{"compound": "As dangling bond (backed by one Al, one Ga and one In) with added Cl near the interface of Al2O3 on As-terminated In0.5Ga0.5As(001)", "system": "in In0.5Ga0.5As, 0.8 Å from the lower As-terminated In0.5Ga0.5As(001)/Al2O3 interface (no. 2)", "method": "r2SCAN meta-GGA", "remark": "one site in one model; shallow levels aren't counted; a lower structure may be missing; the passivant doesn't stay bonded at the defect; includes a wider rearrangement of the stack; the defect moves or rebonds away from this site", "stable charge state across the In0.5Ga0.5As band gap [e]": -2}